At the r2SCAN+rVV10 level, the reaction O-H* + Hf(MeCp)2Me(OMe) → O-Hf(MeCp)2(OMe)* + CH4 (Hf(MeCp)2Me(OMe) = methoxo(methyl)bis(methylcyclopentadienyl)hafnium) at a full inhibitor layer of bis(dimethylamino)dimethylsilane (bound by SiMe2(NMe2)2 + H* → SiC4H12N* + C2H7N; 2.1 per nm²), less one molecule per cell, on a-SiO<sub>2</sub> with an OH site density of 4.1 sites/nm² (cell footprint 1.45 nm²) (remark: one patch of a glass that a learned potential made; the reference layer relaxed to a lower form; the slab has a lower form) shows a H–C distance of the forming or breaking bond in the activated complex of 1.50 Å, a Hf–O distance of the forming or breaking bond in the activated complex of 2.36 Å, an O–H distance of the forming or breaking bond in the activated complex of 1.11 Å and a Hf–C distance of the forming or breaking bond in the activated complex of 2.49 Å.

According to r2SCAN+rVV10, the reaction N-H* + HfCp2Me2 → N-Hf(C5H5)2Me* + CH4 (HfCp2Me2 = bis(cyclopentadienyl)dimethylhafnium) at a full inhibitor layer of acetic acid (bound by AcOH + NH2* → C2H3O2* + NH3; 4.3 per nm²), less one molecule per cell, on amorphous Si<sub>3</sub>N<sub>4</sub> surface with 4.3 NH<sub>2</sub> nm⁻² and 4.3 NH nm⁻² (cell footprint 1.16 nm²) (remark: one patch of a glass that a learned potential made; the slab has a lower form) has a H–C distance of the forming or breaking bond in the activated complex of 1.39 Å, a Hf–N distance of the forming or breaking bond in the activated complex of 2.68 Å, a N–H distance of the forming or breaking bond in the activated complex of 1.34 Å and a Hf–C distance of the forming or breaking bond in the activated complex of 2.47 Å.

At the r2SCAN+rVV10 level, the reaction O-H* + Ru(tmm)(CO)3 → O-Ru(CO)3(tmm·H)* (Ru(tmm)(CO)3 = tricarbonyl(trimethylenemethane)ruthenium) at a full inhibitor layer of acetylacetone (enol) (bound by Hacac + OH* → C5H7O2* + H2O; 3.6 per nm²) on a-Al<sub>2</sub>O<sub>3</sub> with an OH site density of 7.2 sites/nm² (cell footprint 1.11 nm²) (remark: a surface atom is drawn up, over an unknown barrier; an unconfirmed saddle; one patch of a glass that a learned potential made; the slab has a lower form) shows a H–C distance of the forming or breaking bond in the activated complex of 1.39 Å, a Ru–O distance of the forming or breaking bond in the activated complex of 2.19 Å, an O–H distance of the forming or breaking bond in the activated complex of 1.25 Å and a Ru–C distance of the forming or breaking bond in the activated complex of 3.21 Å.

At the r2SCAN+rVV10 level, the reaction O-H* + HfCp2Me2 → O-Hf(C5H5)Me2* + CpH (HfCp2Me2 = bis(cyclopentadienyl)dimethylhafnium) at a full inhibitor layer of aniline (bound by aniline + OH* → C6H6N* + H2O; 4.2 per nm²), less one molecule per cell, on a-HfO<sub>2</sub> with an OH site density of 6.7 sites/nm² (cell footprint 1.19 nm²) (remark: a surface atom is drawn up, over an unknown barrier; an unconfirmed saddle; one patch of a glass that a learned potential made) shows a H–C distance of the forming or breaking bond in the activated complex of 1.36 Å, a Hf–O distance of the forming or breaking bond in the activated complex of 2.11 Å, an O–H distance of the forming or breaking bond in the activated complex of 1.29 Å, a transition-state Hf···C separation, minimum of 5 reacting pairs of 2.89 Å and a reacting hafnium–carbon distance at the transition state, longest of 5 of 3.92 Å.

According to r2SCAN+rVV10, the reaction O-H* + Ru(tmm)(CO)3 → O-Ru(CO)3(tmm·H)* (Ru(tmm)(CO)3 = tricarbonyl(trimethylenemethane)ruthenium) at a full inhibitor layer of butanethiol (bound by BuSH + OH* → C4H9S* + H2O; 3.8 per nm²), less one molecule per cell, on amorphous RuO<sub>2</sub> film on Ru(0001) bearing 3.8 OH/nm² (model of the native oxide on Ru) (cell footprint 1.57 nm²) (remark: an unconfirmed saddle; one patch of a glass that a learned potential made; the reference layer relaxed to a lower form) has a H–C distance of the forming or breaking bond in the activated complex of 2.22 Å, a Ru–O distance of the forming or breaking bond in the activated complex of 2.55 Å, an O–H distance of the forming or breaking bond in the activated complex of 0.97 Å and a Ru–C distance of the forming or breaking bond in the activated complex of 3.13 Å.

At the r2SCAN+rVV10 level, the reaction [C4H8O]H* + Ru(EtCp)2 → [C4H8O]Ru(EtCp)* + EtCpH (Ru(EtCp)2 = bis(ethylcyclopentadienyl)ruthenium) at a full inhibitor layer of butanal (bound by butanal + H* → C4H9O*; 3.0 per nm²), less one molecule per cell, on hydroxylated monoclinic ZrO<sub>2</sub> (-111) surface with a bridging OH density of 4.5 nm⁻² (cell footprint 1.33 nm²) (remark: an unconfirmed saddle) shows a H–C distance of the forming or breaking bond in the activated complex of 1.30 Å, a Ru–O distance of the forming or breaking bond in the activated complex of 2.23 Å, an O–H distance of the forming or breaking bond in the activated complex of 1.34 Å, a transition-state Ru···C separation, minimum of 5 reacting pairs of 2.15 Å and a reacting ruthenium–carbon distance at the transition state, longest of 5 of 2.98 Å.

According to r2SCAN+rVV10, the reaction [C5H5N]H* + Ru(EtCp)2 → [C5H5N]Ru(EtCp)* + EtCpH (Ru(EtCp)2 = bis(ethylcyclopentadienyl)ruthenium) at a full inhibitor layer of pyridine (bound by pyridine + H* → C5H6N*; 1.4 per nm²) on a-TiO<sub>2</sub> with an OH site density of 4.1 sites/nm² (cell footprint 1.46 nm²) (remark: one patch of a glass that a learned potential made; the reference layer relaxed to a lower form) has a H–C distance of the forming or breaking bond in the activated complex of 1.33 Å, a Ru–N distance of the forming or breaking bond in the activated complex of 2.22 Å, a N–H distance of the forming or breaking bond in the activated complex of 1.35 Å, a transition-state Ru···C separation, minimum of 5 reacting pairs of 2.18 Å and a reacting ruthenium–carbon distance at the transition state, longest of 5 of 3.17 Å.

According to r2SCAN+rVV10, the reaction [C5H6O2]H* + Ru(EtCp)(dmpd) → [C5H6O2]Ru(EtCp)* + Hdmpd (Ru(EtCp)(dmpd) = (2,4-dimethylpentadienyl)(ethylcyclopentadienyl)ruthenium) at a full inhibitor layer of acetylacetone (enol) (bound by Hacac → C5H7O2* + ½ H2; 2.5 per nm²) on clean (0001) facet of Ru (cell footprint 1.57 nm²) has a H–C distance of the forming or breaking bond in the activated complex of 1.49 Å, a Ru–O distance of the forming or breaking bond in the activated complex of 2.23 Å, an O–H distance of the forming or breaking bond in the activated complex of 1.15 Å, a transition-state Ru···C separation, minimum of 5 reacting pairs of 2.14 Å and a reacting ruthenium–carbon distance at the transition state, longest of 5 of 3.51 Å.

According to r2SCAN+rVV10, the reaction [C4H9O3P]H* + Ru(EtCp)2 → [C4H9O3P]Ru(EtCp)* + EtCpH (Ru(EtCp)2 = bis(ethylcyclopentadienyl)ruthenium) at a full inhibitor layer of butylphosphonic acid (bound by BuPO3H2 + OH* → PC4H10O3* + H2O; 1.4 per nm²) on amorphous WO<sub>3</sub> slab with a surface OH density of 4.1 per nm², modeling the native oxide on tungsten (cell footprint 1.46 nm²) (remark: may be too low, as electrons probably enter the slab's coarsely sampled conduction band; one patch of a glass that a learned potential made) has a H–C distance of the forming or breaking bond in the activated complex of 1.30 Å, a Ru–O distance of the forming or breaking bond in the activated complex of 2.11 Å, an O–H distance of the forming or breaking bond in the activated complex of 1.33 Å, a transition-state Ru···C separation, minimum of 5 reacting pairs of 2.18 Å and a reacting ruthenium–carbon distance at the transition state, longest of 5 of 3.04 Å.